ZrGe (No. 194) by HSE06 (remark: doubtful: it includes the strain energy of another functional's geometry) -> ΔE (vs. Fm3̄m phase) 181.0 meV/atom
IrSn₂ (No. 140) by RPA@r²SCAN -> ΔE (vs. Fm3̄m phase) 32.97 meV/atom
Ba₂AuP (No. 160) by LC-ωPBE (remark: doubtful: it includes the strain energy of another functional's geometry) -> ΔE (vs. Fm3̄m phase) 9.41 meV/atom
Ba2AuAs (R3m) by MS2 (remark: doubtful: it includes the strain energy of another functional's geometry) -> ΔE (vs. Fm3̄m phase) 85.88 meV/atom